DFT results

* CH2CNC on CH-precovered Ru(0001) (7.9 CH/nm²), in-plane cell area 1.02 nm²: rev-vdW-DF2 (remark: this method missed its lab check on clean surfaces; the layer rearranges into a lower form than its reference) E_f [CH4(g)/NH3(g)/H2(g) reference] 4.03 eV, weakening of adsorption relative to the clean surface (positive if weaker) 0.30 eV
* monoclinic HfO2(-111) hydroxylated to 2.3 bridged and 2.3 terminal OH groups/nm², surface O atom (bonded to 3 Hf, and to Si of the adsorbate; 1.0 Å below the adsorbate-free surface's top heavy atom) beside the adsorbed product of the step O-H* + Si(nPr)Cl3 → O-Si(nPr)Cl2* + HCl, coverage = 0.76/nm2: HSE06 ΔSCF on r²SCAN+rVV10 geometries (remark: its lab check passed, but had no case like this; the product may have lower forms) oxygen 1s ionisation energy referred to the adsorbate-free surface's vacuum level after calibration against a single measured line 535.73 eV, oxygen 1s core-electron binding energy shift (ΔCEBE) from the same level in the substrate 0.54 eV
* gas-phase dissociative ionization e⁻ + InH(NEt2) → InH⁺ + NEt2 + 2 e⁻: CCSD(T)//ωB97X-D3(BJ) (remark: not checked against measurements) 0 K thermochemical limit for the reaction 9.14 eV
* CaCu2Si2 (I4/mmm), (111) top surface, current along [1-10], single crystal with fully diffuse surfaces: r²SCAN + a Boltzmann size-effect model (remark: not checked against measurements; its bulk resistivity comes from a calculation that missed its lab check) resistivity of a 5 nm wide square wire at 295 K 33.8 μΩ-cm, resistivity of a 10 nm wide square wire at 295 K 21.6 μΩ-cm, resistivity of a 20 nm wide square wire at 295 K 15.4 μΩ-cm
* reaction Mo(CH2CHCH2)Cp(CO)2* → Mo(CH2CHCH2)(CO)2* + (Cp)* on Mo(110) precovered with 4.6 H per nm², in-plane cell area 1.75 nm²: harmonic transition-state theory on optB88-vdW//rev-vdW-DF2 (remark: the same calculation in rev-vdW-DF2 missed its lab check on clean surfaces' barriers; a bond is so stretched that an adsorbate may be little more than its pieces; an adsorbed state may be short-lived; may be too fast, as any rise to the separated fragments isn't counted; DFT didn't follow the whole path) log10 of the forward rate constant in s⁻¹ at 200 °C -5.9, log10 of the forward rate constant in s⁻¹ at 300 °C -2.6, log10 of the forward rate constant in s⁻¹ at 400 °C -0.2
* amorphous oxide with a metal composition of In:Ga:Zn = 4:1:1, O atom (bonded to 2 In, 1 Ga and 1 Zn; 2.91 Å from the defect) at interstitial H (charge +1; as a hydroxyl; nearest metals Ga at 2.4 Å, In at 2.6 Å, In at 2.6 Å, In at 2.9 Å and Ga at 3.2 Å): HSE06 on r²SCAN geometries (remark: such values missed their lab check; a learned potential made the glass; the sign means little, as η is near 1) ¹⁷O quadrupole coupling constant (C_Q) -4.48 MHz
* wurtzite GaN with 8.33% Sr and 8.33% Ti on the cation sublattice, stress-free, single Ga40Sr4Ti4N48 special quasirandom structure, collective polarization reversal through the hexagonal-BN-like intermediate: r²SCAN+rVV10 saddle-point volume per cation site 23.42 Å3, c/a ratio at the saddle point 1.378, calculated Eg (at the transition state) 1.63 eV
* TiN (titanium(III) nitride) (No. 225), vacancy-mediated migration of silicon, on the N sublattice, in a pair with one N vacancy: PBEsol on r²SCAN geometries (remark: the same calculation in r2SCAN missed its lab check) extrinsic diffusion activation energy (fixed vacancy concentration) 2.49 eV
* an adlayer of atomic B on Ir(111), 1.03 nm² cell: rev-vdW-DF2 (remark: the surface itself rearranges) surface work function at 13.6 adsorbates/nm² 5.44 eV, q_Bader per adsorbate (average, 13.6 nm⁻²) 0.15 e, surface work function at 15.5 adsorbates/nm² 5.37 eV, q_Bader per adsorbate (average, 15.5 nm⁻²) 0.14 e, surface work function at 17.4 adsorbates/nm² 5.29 eV, q_Bader per adsorbate (average, 17.4 nm⁻²) 0.12 e
* hydroxylated low-cristobalite SiO2(101) with 4.9 non-geminal silanols per nm², etch step (*O)3SiF + FNO(g) → (*O)2SiF2 + *ONO (FNO breaking the Si-O back bond), surface area of 1.63 nm² per cell: transition-state theory on r²SCAN+rVV10 (remark: this method missed its lab check on barriers; a lower path may exist) log10 of the rate per empty site in s⁻¹ for gas-phase reactant at 1 Torr crossing the barrier at 25 °C -5.1, log10 of the rate per empty site in s⁻¹ for gas-phase reactant at 1 Torr crossing the barrier at 250 °C -2.6, log10 of the rate per empty site in s⁻¹ for gas-phase reactant at 1 Torr crossing the barrier at 600 °C -1.1, log10 of the unimolecular rate constant in s⁻¹ at 25 °C, adsorbed state to transition state -2.0, log10 of the unimolecular rate constant in s⁻¹ at 250 °C, adsorbed state to transition state 3.6, log10 of the unimolecular rate constant in s⁻¹ at 600 °C, adsorbed state to transition state 6.6
* amorphous oxide with a metal composition of In:Ga:Zn = 1:3:6, Ga atom (bonded to 4 O; 2.68 Å from the defect) at an O vacancy (charge +2; the missing O was bonded to 1 In, 1 Ga and 1 Zn; nearest metals Ga at 2.3 Å, Zn at 2.4 Å, In at 2.5 Å, Ga at 2.7 Å and Zn at 3.2 Å): LAK on r²SCAN geometries (remark: such values missed their lab check; a learned potential made the glass; the sign means little, as η is near 1) C_Q (e²qQ/h) of ⁷¹Ga 13.3 MHz
* CH3C(O)OOH + Ge(OH)3(GeH3) → CH3COOH + Ge(OH)3(OGeH3) (in water), 1 M undissociated species in pure water, implicit solvent only: ωB97M-V/C-PCM//B3LYP-D4 (remark: checked against only a few measurements) ΔG of reaction (25 °C) -369.0 kJ mol⁻¹
* InGaZnO4 (indium gallium zinc oxide) (No. 10), lithium on the zinc site complexed with a hydrogen interstitial defect, Ga and Zn ordered in rows, charge 0, atom: O with 2 Ga at 1.87 Å, 1 Li at 1.90 Å and 1 Zn at 2.29 Å, 1.9 Å from the defect: HSE06 ΔSCF on r²SCAN geometries (remark: such values missed their lab check) O 1s BE shift referenced to the same crystallographic site in the pristine host -0.46 eV, O 1s core-level shift with respect to the site-averaged pristine bulk value -0.19 eV
* Pca2₁ ZrO2 with 3.12% Sr on cation sites, compensated by vacancies on 1.56% of O sites, Zr31SrO63 SQS supercell, one configuration, matched to the polar phase's (111) plane at 0% biaxial strain, own lowest-energy orientation: r²SCAN+rVV10 (remark: not checked against measurements) shortest lattice parameter of the pseudocubic cell 5.066 Å, intermediate pseudocubic lattice parameter 5.105 Å, largest of the three pseudocubic cell lengths 5.281 Å
* amorphous In-Ga-Zn oxide (In:Ga:Zn = 1:2:1), O atom (neighbours Ga at 1.83 Å (which has 4 O), Ga at 1.91 Å (3 O), Ga at 1.92 Å (4 O); 2.87 Å from the defect) at an O vacancy (charge +1; the missing O was bonded to 2 Ga and 1 Zn; nearest metals Ga at 1.6 Å, Zn at 2.6 Å, Ga at 2.7 Å, Ga at 2.9 Å and Ga at 3.1 Å): r2SCAN meta-GGA (remark: a learned potential made the glass; this form is never the stable one in HSE06) atomic s spin population ρs in the PAW sphere 0.009 electrons, np↑ − np↓ within the atomic PAW sphere 0.046 electrons
* Ta2C (P-3m1), dissolved Al, rich limits set by the pure elements or spontaneous vacancies, ignoring other compounds: PBEsol on r²SCAN geometries (remark: not checked against measurements) equilibrium interstitial diffusion activation energy Q in the Ta-rich limit, measured from its lowest-energy site 6.95 eV, equilibrium interstitial diffusion activation energy Q in the C-rich limit, measured from its lowest-energy site 7.95 eV
* formation of [Zn(C6H4N3)(H2O)5]⁺ from [Zn(H2O)6]²⁺ and C6H4N3⁻ with release of H2O in aqueous solution, ligand, in any protonation state: benzotriazole: ωB97M-V/SMD//B3LYP-D4 with no outer waters (remark: this method missed its lab check; the method's mean absolute error on like measurements is 8.1 log units) log10 of the association constant at 25 °C 6.4, standard-state reaction Gibbs free energy (25 °C) -36.6 kJ mol⁻¹
* Cu2O(100) with 5.6 bridging OH per nm² (a model of copper's native oxide), bis(ethylcyclopentadienyl)ruthenium adsorbed, 1.43 nm² cell: optB88-vdW//r²SCAN+rVV10 (remark: not checked against measurements) ΔE_ads for the molecularly adsorbed state (negative = stable) -1.17 eV
* the gas-phase dissociative ionization e⁻ + TaHCl3 → TaCl3 + H⁺ + 2 e⁻: CCSD(T)//ωB97X-D3(BJ) (remark: not checked against measurements; a ground state's spin is unsure) 0 K thermochemical limit for the reaction 16.39 eV
* Pt(111) surface step from PtO(acac)* to Pt(acac)* + O*, acac: acetylacetonate: optB88-vdW//rev-vdW-DF2 (remark: the same calculation in rev-vdW-DF2 missed its lab check) reaction barrier measured from the adsorbed reactant 0.65 eV
* amorphous oxide with a metal composition of In:Ga:Zn = 5:1:6, O atom (neighbours Zn at 1.88 Å (which has 4 O), Zn at 2.00 Å (5 O), In at 2.13 Å (7 O), Zn at 2.32 Å (5 O)), pristine, quenched model 1, 1 eV broadening, energies calibrated against the measured ZnO peak: r²SCAN with a full core hole (remark: such values missed their lab check; a learned potential made the glass) rising-edge energy at 0.25 Mb in the O K-edge absorption spectrum 531.65 eV, normalized first moment of the O K-edge XAS spectrum over 528–548 eV 538.56 eV, energy of the 1st of 3 peaks in the oxygen K-edge X-ray absorption spectrum 533.6 eV, O K-edge XAS peak position (peak 2 of 3) 539.2 eV, O K-edge photoabsorption peak location (no. 3 of 3) 541.9 eV
* Mo2N (I41/amd), Co migration by the vacancy mechanism, on Mo's site, paired with a vacancy of Mo: RPBE on r²SCAN geometries Co magnetic moment at the saddle point 0.82 μB
* substitutional Cu at the Rh site 4.3 Å below the Al/Rh-terminated RhAl(110) surface: r²SCAN+rVV10 on rescaled rev-vdW-DF2 geometries (remark: the same calculation in rev-vdW-DF2 missed its lab check on pure metals) Cu-for-Rh substitution energy vs. solid copper and rhodium 2.14 eV
* gas-phase DI channel e⁻ + COS → 2e⁻ + CO⁺ + S: ωB97M-V//ωB97X-D3(BJ) (remark: not checked against measurements; unsure, as CCSD(T) disagrees) 0 K thermochemical limit for the reaction 17.41 eV
* B at the Σ11 (113)[1-10] symmetric tilt grain boundary in fcc Cu, interstitial solute, 1.18×10¹⁴ atoms/cm²: r2SCAN meta-GGA closest B-Cu approach 2.02 Å, Bader partial charge on the B solute -0.34 e, expansion normal to the boundary relative to the clean boundary 0.05 Å
* GaMe3 adsorbed on amorphous Si2N2O with 1.7 NH2, 3.4 OH and 3.4 NH per nm², adsorbed as the whole molecule, 0.85 per square nanometre: rev-vdW-DF2//r²SCAN+rVV10 (remark: not checked against measurements; one small patch, and a learned potential made the glass; the surface is metastable, as it has a lower form) adsorption energy, defined as E(adsorbate/surface) − E(surface) − E(free adsorbate) -0.80 eV
* rutile SnO2 (P42/mnm), H on O's site, charge +1, no free-carrier scattering, 1e20 defects/cm³, 300 K, relaxation-time approximation: HSE06 (partly with r²SCAN force constants) + T-matrix and Boltzmann transport (remark: the same calculation in r2SCAN missed its lab check on dopants that give free carriers; the defect's scattering is probably a little low) phonon frequency at 50% cumulative lattice thermal conductivity 3.4 THz, MFP below which phonons contribute 50% of the lattice thermal conductivity 38 nm
* near-interfacial O_i defect in an a-HfO2/a-In3GaZn2O8 stack, 1.8 Å into the amorphous In3GaZn2O8 from interface 1, bonded to 1 Hf + 1 O at charge +2, bonded to 1 Hf + 2 Zn at charge -2: TASK (remark: one site in one model; shallow levels aren't counted; its depth differs with its charge) thermodynamically stable charge state with EF at the valence band maximum of amorphous In3GaZn2O8 0.00 e, stable defect charge for the Fermi level at the bottom of the conduction band of amorphous In3GaZn2O8 -2 e
* gas-phase dissociative ionization e⁻ + Pd(allyl)H → Pd(allyl)⁺ + H + 2 e⁻: CCSD(T)//ωB97X-D3(BJ) (remark: not checked against measurements) 0 K thermochemical limit for the reaction 9.12 eV
* beta-trisilicon tetranitride, carbon on the silicon site complexed with carbon on the silicon site, charge +1, spin 1/2, about Cs symmetry, nucleus: C with 3 N at 1.36 to 1.40 Å, part of the defect, 2.67 Å from the atom with the most spin: DD-PBE0 on HSE06 geometries A_iso(¹³C) 0.19 MHz, anisotropic ¹³C HFC A_aniso (A∥ = A_iso + 2A_aniso) 0.80 MHz, local spin population from Voronoi analysis -0.001 electrons
* amorphous oxide with a metal composition of In:Ga:Zn = 2:1:2, O atom (of a hydroxyl; neighbours Zn at 2.03 Å (which has 5 O), Zn at 2.10 Å (4 O), In at 2.23 Å (5 O); H at 0.976 Å; 0.98 Å from the defect) at interstitial H (charge +1; as a hydroxyl; nearest metals Zn at 2.5 Å, Zn at 2.6 Å, In at 2.8 Å, Zn at 2.9 Å and Zn at 3.0 Å): r²SCAN with half a core hole (remark: such values missed their lab check; a learned potential made the glass) O K-edge XANES onset shift (same atom, with defect minus without) 2.62 eV, shift of the intensity-weighted mean energy of the O K-edge absorption vs. the same atom with the defect absent 1.30 eV
* single Ru adatom on diamond(111), with one H on each top C atom: DFT (PBEsol) (remark: the same calculation in r2SCAN+rVV10 missed its lab check on metal adatoms; it has partly or wholly broken a bond of the surface) adsorption energy relative to the free atom (negative = bound) -1.582 eV